Calculated properties

At the r2SCAN level, orthorhombic BaAlGe₃ (space group Fmm2) shows a K0 of 58 GPa. According to r2SCAN+rVV10, tetragonal C₁₀H₆Br₄Cl₂CoN₂ (space group P4̄b2) has a K0 of 19 GPa. According to r2SCAN+rVV10, HBr phase III (space group Cmc21) has a K0 of 8 GPa. According to r2SCAN, orthorhombic Sr₄Pt₃Ga (space group Pmm2) has a K0 of 47 GPa. At the r2SCAN level, HfGaAl (space group Imma) shows a K0 of 128 GPa. At the r2SCAN level, WMo3Fe8 (space group P3m1) shows a K0 of 207 GPa. At the r2SCAN level, monoclinic Rb₄P₂S₆·6H₂O (space group P2₁/c) shows a K0 of 17 GPa. At the r2SCAN+rVV10 level, monoclinic RbScGeSe₃ (space group P2₁/m) shows a K0 of 30 GPa. According to r2SCAN, orthorhombic La₂AuN (space group Cmcm) has a K0 of 85 GPa. According to r2SCAN, orthorhombic SbOF₃ (space group P2₁2₁2₁) has a K0 of 47 GPa. At the r2SCAN+rVV10 level, rhombohedral ScInSe₂ (space group R3m) shows a K0 of 47 GPa. According to r2SCAN, rhombohedral Sc₂Pd₄InSn (space group R3̄m) has a K0 of 135 GPa.